DFT results

We ran PBEsol on HSE06 geometries on Si on Al's site next to a vacancy of N in wurtzite AlN in P63mc (charge -3, spin 1/2, about Cs symmetry, nucleus: Al with 3 N at 1.91 to 1.93 Å and 1 Si at 2.35 Å, 2.35 Å from the atom with the most spin) and found that its ²⁷Al quadrupolar coupling constant is -5.69 MHz and its spin density integrated over the atom's Voronoi cell is 0.032 electrons.